Simulation summary

r2SCAN+rVV10 predicts that the reaction Ru(EtCp)2 → C14H17Ru* + H* (by C-H scission; Ru(EtCp)2 = bis(ethylcyclopentadienyl)ruthenium) at a full inhibitor layer of (dimethylamino)trimethylsilane (bound by SiMe3(NMe2) → SiC5H14N* + ½ H2; 2.0 per nm²) on bare W(110) (1.48 nm² cell) (remark: the inhibitors move aside, over an unknown barrier) has a dTS(C–H), reacting atoms of 1.42 Å, a dTS(H–W), reacting atoms of 1.79 Å and a dTS(C–W), reacting atoms of 2.43 Å.
r2SCAN+rVV10 gives the reaction Hf(NEtMe)4 → C12H31HfN4* + H* (by C-H scission; Hf(NEtMe)4 = tetrakis(ethylmethylamido)hafnium) at a full inhibitor layer of butanal (bound by butanal → C4H7O* + ½ H2; 3.8 per nm²) on clean Ru(0001) (1.57 nm² cell) (remark: an unconfirmed saddle; the inhibitors move aside, over an unknown barrier) a dTS(C–H), reacting atoms of 1.59 Å, a dTS(H–Ru), reacting atoms of 1.71 Å and a dTS(C–Ru), reacting atoms of 2.29 Å.
r2SCAN+rVV10 predicts that the reaction Hf(NMe2)4 → C8H23HfN4* + H* (by C-H scission; Hf(NMe2)4 = tetrakis(dimethylamido)hafnium) at a full inhibitor layer of (dimethylamino)trimethylsilane (bound by SiMe3(NMe2) → SiC5H14N* + ½ H2; 2.0 per nm²) on clean Co(0001) (1.47 nm² cell) (remark: an unconfirmed saddle; the inhibitors move aside, over an unknown barrier) has a dTS(C–H), reacting atoms of 1.75 Å, a dTS(H–Co), reacting atoms of 1.62 Å and a dTS(C–Co), reacting atoms of 2.31 Å.
r2SCAN+rVV10 predicts that the reaction Ru(tmm)(CO)3 → C7H5O3Ru* + H* (by C-H scission; Ru(tmm)(CO)3 = tricarbonyl(trimethylenemethane)ruthenium) at a full inhibitor layer of acetylacetone (enol) (bound by Hacac → C5H7O2* + ½ H2; 3.3 per nm²), less one molecule per cell, on clean Mo(110) (1.54 nm² cell) has a dTS(C–H), reacting atoms of 1.44 Å, a dTS(H–Mo), reacting atoms of 1.77 Å and a dTS(C–Mo), reacting atoms of 2.27 Å.